Computed values

We ran scalar-relativistic MP2 on an isolated neutral Rh–Au atom pair (lowest electronic state found, relative to the separate atoms) (remark: not checked against measurements) and found that its E_int at R = 1.5 Å is 27.21 eV, its E_int at R = 1.6 Å is 16.29 eV, its E_int at R = 1.8 Å is 5.048 eV, its E_int at R = 2 Å is 0.313 eV, its E_int at R = 2.2 Å is -1.781 eV and its E_int at R = 2.4 Å is -2.394 eV.
We ran scalar-relativistic Hartree-Fock on an isolated neutral Cr–Y atom pair (lowest electronic state found, relative to the separate atoms) (remark: not checked against measurements) and found that its E_int at R = 1.2 Å is 50.36 eV, its E_int at R = 1.3 Å is 33.67 eV, its E_int at R = 1.4 Å is 22.97 eV, its E_int at R = 1.5 Å is 16.06 eV, its E_int at R = 1.6 Å is 11.47 eV and its E_int at R = 1.8 Å is 6.233 eV.
When an isolated neutral Na–Sn atom pair (lowest electronic state found, relative to the separate atoms) is calculated with scalar-relativistic LDA (remark: not checked against measurements), the E_int at R = 1.2 Å is 38.91 eV, the E_int at R = 1.3 Å is 25.63 eV, the E_int at R = 1.4 Å is 17.22 eV, the E_int at R = 1.5 Å is 11.72 eV, the E_int at R = 1.6 Å is 7.992 eV and the E_int at R = 1.8 Å is 3.483 eV.
We ran scalar-relativistic PBE0 on an isolated pair of neutral Na and K atoms (lowest electronic state found, relative to the separate atoms) (remark: not checked against measurements) and found that its E_int at R = 0.4 Å is 1005.8 eV, its E_int at R = 0.45 Å is 750.6 eV, its E_int at R = 0.5 Å is 554.2 eV, its E_int at R = 0.6 Å is 313.2 eV, its E_int at R = 0.7 Å is 190.2 eV and its E_int at R = 0.8 Å is 123.5 eV.
When an isolated neutral Rh–Te atom pair (lowest electronic state found, relative to the separate atoms) is calculated with scalar-relativistic Hartree-Fock (remark: not checked against measurements), the E_int at R = 0.8 Å is 660.4 eV, the E_int at R = 0.9 Å is 417.3 eV, the E_int at R = 1 Å is 270.1 eV, the E_int at R = 1.1 Å is 177.1 eV, the E_int at R = 1.2 Å is 115.7 eV and the E_int at R = 1.3 Å is 74.90 eV.
When an isolated pair of neutral Xe and Os atoms (lowest electronic state found, relative to the separate atoms) is calculated with scalar-relativistic LDA (remark: not checked against measurements; lacks spin-orbit coupling, which matters here), the E_int at R = 2 Å is 3.291 eV, the E_int at R = 2.2 Å is 0.748 eV, the E_int at R = 2.4 Å is 0.041 eV, the E_int at R = 2.6 Å is -0.064 eV, the E_int at R = 2.8 Å is -0.199 eV and the E_int at R = 3 Å is -0.218 eV.
When an isolated pair of neutral Si and As atoms (lowest electronic state found, relative to the separate atoms) is calculated with scalar-relativistic MP2 (remark: not checked against measurements), the E_int at R = 0.5 Å is 929.1 eV, the E_int at R = 0.6 Å is 530.8 eV, the E_int at R = 0.7 Å is 302.9 eV, the E_int at R = 0.8 Å is 181.1 eV, the E_int at R = 0.9 Å is 113.9 eV and the E_int at R = 1 Å is 74.31 eV.
We ran scalar-relativistic MP2 on an isolated pair of neutral K and Co atoms (lowest electronic state found, relative to the separate atoms) (remark: not checked against measurements; far from CCSD(T), as second order isn't enough) and found that its E_int at R = 1.2 Å is 21.19 eV, its E_int at R = 1.3 Å is 11.75 eV, its E_int at R = 1.4 Å is 6.755 eV, its E_int at R = 1.5 Å is 5.110 eV and its E_int at R = 1.6 Å is 3.282 eV.
We ran scalar-relativistic PBE0 on an isolated neutral B–Zn atom pair (lowest electronic state found, relative to the separate atoms) (remark: not checked against measurements) and found that its E_int at R = 0.8 Å is 61.91 eV, its E_int at R = 0.9 Å is 39.23 eV, its E_int at R = 1 Å is 25.55 eV, its E_int at R = 1.1 Å is 16.76 eV, its E_int at R = 1.2 Å is 10.90 eV and its E_int at R = 1.3 Å is 6.947 eV.
When an isolated neutral Mg–Cd atom pair (lowest electronic state found, relative to the separate atoms) is calculated with scalar-relativistic r2SCAN (remark: not checked against measurements), the E_int at R = 3 Å is -0.045 eV.
When an isolated neutral Te–Os atom pair (lowest electronic state found, relative to the separate atoms) is calculated with scalar-relativistic PBE0 (remark: not checked against measurements; lacks spin-orbit coupling, which matters here), the E_int at R = 1.2 Å is 130.1 eV, the E_int at R = 1.3 Å is 84.78 eV, the E_int at R = 1.4 Å is 54.16 eV, the E_int at R = 1.5 Å is 33.69 eV, the E_int at R = 1.6 Å is 20.29 eV and the E_int at R = 1.8 Å is 5.918 eV.
We ran scalar-relativistic ωB97M-V on an isolated neutral Sb–Bi atom pair (lowest electronic state found, relative to the separate atoms) (remark: not checked against measurements) and found that its E_int at R = 0.9 Å is 593.7 eV, its E_int at R = 1 Å is 376.8 eV and its E_int at R = 1.1 Å is 241.0 eV.